Calculated properties

Formula  Case  Theory  Remark  Result
a-InGaO (In:Ga = 1:2)  O atom (bonded to 1 In and 2 Ga; 2.95 Å from the defect) at interstitial H (charge -1; as H on metal; nearest metals In at 1.8 Å, Ga at 2.1 Å, Ga at 3.1 Å, Ga at 3.4 Å and Ga at 3.7 Å)  r²SCAN  such values missed their lab check; a learned potential made the glass; usually not the lowest form at this charge  ¹⁷O quadrupole coupling constant (C_Q) 4.96 MHz; EFG tensor asymmetry 0.70
Ru(10-11) with an adlayer of Al atoms  supercell area of 0.93 nm²  r²SCAN+rVV10//rev-vdW-DF2  not checked against measurements  adlayer formation energy per adsorbate at 1.1/nm², with bulk Al as the reference state -1.55 eV; adlayer formation energy per adsorbate at 4.3/nm², with bulk Al as the reference state -1.58 eV; adlayer formation energy per adsorbate at 7.6/nm², with bulk Al as the reference state -1.57 eV; adlayer formation energy per adsorbate at 9.7/nm², with bulk Al as the reference state -1.45 eV; adlayer formation energy per adsorbate at 11.9/nm², with bulk Al as the reference state -1.39 eV; adlayer formation energy per adsorbate at 15.1/nm², with bulk Al as the reference state -1.31 eV
As-doped Si$_3$Ge (P-4m2, 2.08% of Si sites substituted, 7.5×10²⁰ cm⁻³)  ordered alloy, periodic array of neutral dopants, site beside 2 Si and 2 Ge, at the undoped r2SCAN lattice, site symmetry mm2, no spin-orbit coupling  LAK on r²SCAN geometries  the same calculation in HSE06 missed its lab check; another form is close in energy, and other methods may prefer it  theoretical host band gap change from the same number of free electrons alone (jellium countercharge, no dopant atoms) 0.003 eV
the reaction CH3CHCH* → CH2CHCH* + H* on Ni-terminated δ-Ni2Si(100) (axes b < a < c)  -  RPBE//rev-vdW-DF2  not checked against measurements  ΔE$_{rxn}$ (species adsorbed separately) 0.56 eV
ZrO$_2$(-111) (monoclinic, fluorinated surface, 18.0 F/nm²)  reaction Zr(hfac)3* + F* → Zr vacancy + ZrF(hfac)3(g) at a top Zr atom (originally bonded to already come out onto the surface, 6.4 Å from its site, and has 6 F), on a reconstructed surface, cell area 1.33 nm²  ωB97M-V//r²SCAN+rVV10  not checked against measurements; crowded by its periodic images; the surface has many rebuilt forms, and lower ones may exist; the surface is metastable, as it has a lower form  etch product desorption energy 3.34 eV
a-InGaO (In:Ga = 3:1)  In atom (bonded to 6 O; 3.88 Å from the defect) at interstitial H (charge -1; as a hydroxyl; nearest metals In at 2.6 Å, In at 2.6 Å, In at 2.6 Å, In at 2.8 Å and In at 3.1 Å)  r²SCAN  not checked against measurements; a learned potential made the glass; it may ionize in a larger cell; metals trap two of the electrons, and in HSE06 such forms are almost never as stable as charge +1; includes a lasting rearrangement of the glass; without the cell's charged background, about 0.2 eV higher per unit of positive charge; with the core hole its sign may differ  In 1s binding energy shift in the initial-state approximation, relative to the In mean in the pristine film -0.30 eV; initial-state chemical shift of the In 1s XPS binding energy from the same atom's defect-free value -0.47 eV
amorphous Si2N2O  reaction Si-O + H2 → Si-H + H-O of one molecule with one Si-O bond, at one 1.63 Å bond picked for a low transition state, with the attacked Si bonded to 3 O and 1 N, and the leaving O to 2 Si at an angle of 120° to the bond, in the product  r²SCAN+rVV10  a learned potential made the glass; the attacked bond doesn't fully break  Si···O separation of the attacked centre and the leaving atom 1.95 Å; interatomic distance from the attacked Si center to the attacking H of the reacting molecule 1.48 Å; H–H separation between the attacking and transferring atoms of the molecule 2.26 Å; interatomic distance between the departing O and the migrating H 0.99 Å
gas-phase ion-pair dissociation e⁻ + MoOS$_2$ → MoOS⁺ + S⁻ + e⁻  -  PBE0-D3(BJ)//ωB97X-D3(BJ)  not checked against measurements  minimum energy thermochemically required for the reaction at 0 K 10.43 eV